First-principles data

hydrogenated amorphous silicon carbonitride (SiCN:H) with 39% H (modelled as Si36N22C28H54), reaction Si-H + NH3 → Si-NH2 + H2 of one molecule with one Si-H bond, at one 1.49 Å bond picked for a low transition state, with the attacked Si bonded to 1 H, 1 N and 2 C, and the leaving H to 1 Si by r2SCAN+rVV10 (remark: this method missed its lab check on reaction energies; the glass is a bond-switching model) -> change in Gibbs free energy for reaction plus byproduct release to the gas at 1 bar per gaseous species and 25 °C -0.68 eV, change in Gibbs free energy for reaction plus byproduct release to the gas at 1 bar per gaseous species and 400 °C -0.60 eV, change in Gibbs free energy for reaction plus byproduct release to the gas at 1 bar per gaseous species and 900 °C -0.55 eV